a pseudomorphic Nb overlayer on clean cubic TaN(100) was studied in r2SCAN+rVV10 (remark: this method missed its lab check on wetting; depends on the slab's thickness, as the crystal is unstable; includes a change of the substrate itself; a soft, vacancy-free slab, unlike the real crystal), where its energy cost per atom of growing monolayer 2 from strain-free bulk metal equals -0.02 eV.